Formula, Space group, Case, Method, Remark, Result
TaV4WC6, P-6, (0001)-plane biaxial strain: -1.6%, PBEsol, -, average DOS within approximately ±0.4 eV of the Fermi level 0.815 states/eV per atom; total energy per atom referenced to zero strain 9.590 meV atom⁻¹; average in-plane stress (tensile positive) -9.927 GPa
Ru2IrCo, P3m1, "(0001) plane strained biaxially by +2%, remaining dimensions unchanged", PBE, -, average DOS within approximately ±0.4 eV of the Fermi level 1.082 states/eV per atom; spin polarisation near the Fermi level -9.57 %; largest on-site spin moment 1.853 Bohr magnetons; total energy per atom referenced to zero strain 21.87 meV atom⁻¹; average in-plane stress (tensile positive) 12.33 GPa
SrHfMn2Ga10, Pmmm, -, r2SCAN, -, average DOS within approximately ±0.4 eV of the Fermi level 0.551 states/eV per atom
FePt2Ni9, P4/mmm, -, PBEsol, -, average DOS within approximately ±0.4 eV of the Fermi level 1.262 states/eV per atom; spin polarisation near the Fermi level -50.26 %; largest on-site spin moment 2.823 Bohr magnetons
Pt4Na7Sb, R3, -, LDA, -, average DOS within approximately ±0.4 eV of the Fermi level 0.323 states/eV per atom
TiCrAlC, P3m1, under an applied pressure of 4 GPa, PBEsol, -, average DOS within approximately ±0.4 eV of the Fermi level 0.605 states/eV per atom
orthorhombic perovskite CaRuO3, -, -0.8% [100] uniaxial strain, PBEsol, -, "average DOS within approximately ±0.4 eV of the Fermi level 0.669 states/eV per atom; spin polarisation near the Fermi level -13.15 %; largest on-site spin moment 0.635 Bohr magnetons; total energy per atom referenced to zero strain 0.393 meV atom⁻¹; σ (uniaxial, tension positive) -1.311 GPa"
Mo5CrN6, C2/m, (001)-plane biaxial strain: -2%, PBEsol, -, average DOS within approximately ±0.4 eV of the Fermi level 0.546 states/eV per atom; total energy per atom referenced to zero strain 18.23 meV atom⁻¹; average in-plane stress (tensile positive) -15.62 GPa
ordered In1.5Ga1.5N2Sb, P3m1, -, LDA, -, average DOS within approximately ±0.4 eV of the Fermi level 0.244 states/eV per atom
SnReTeO8, P3m1, -, PBE+D3(BJ), -, average DOS within approximately ±0.4 eV of the Fermi level 0.157 states/eV per atom
CoRu3Si8, Pmmm, -, RPBE, -, average DOS within approximately ±0.4 eV of the Fermi level 0.384 states/eV per atom
ScSe, P-3m1, -, LDA, -, average DOS within approximately ±0.4 eV of the Fermi level 0.475 states/eV per atom
LaMn2Ge2, I4/mmm, no spin, revPBE, -, average DOS within approximately ±0.4 eV of the Fermi level 1.394 states/eV per atom
CoNiGe4, P4/nmm, -, PBE, -, average DOS within approximately ±0.4 eV of the Fermi level 0.421 states/eV per atom
Pt4Ni4GeSi7, Pm, -, PBEsol, -, average DOS within approximately ±0.4 eV of the Fermi level 0.310 states/eV per atom
ordered CdS0.125Te0.875, Pmmm, -, PBEsol, doubtful, average DOS within approximately ±0.4 eV of the Fermi level 0.304 states/eV per atom